Simulation summary

## Ir4Zn9Zr11 in Cmmm, orthorhombic
r2SCAN meta-GGA results
mean Zr Bader volume: 15.8 Å3
mean Ir Bader volume: 23.9 Å3
mean Zn Bader volume: 19.5 Å3

## Cu2Sn in P4/nmm
r2SCAN meta-GGA results
interband contribution to ε_2 at 0.5 eV: 42
interband contribution to ε_2 at 0.75 eV: 57
interband contribution to ε_2 at 1 eV: 27
interband contribution to ε_2 at 1.25 eV: 15
interband contribution to ε_2 at 1.5 eV: 10
interband contribution to ε_2 at 2 eV: 9.4

## Ir5Ti3 in Cmmm, orthorhombic
r2SCAN meta-GGA results
mean Bader effective charge Q_B of Ti: 1.60 e
mean Bader effective charge Q_B of Ir: -0.96 e

## RaSr3F8 in Pm-3m
r²SCAN + SOC results
hole-band spin splitting: 0.00 meV
VB spin-splitting coefficient α: 0.00 eV Å
CB spin splitting: 0.00 meV
spin-splitting coefficient α_CB: 0.00 eV Å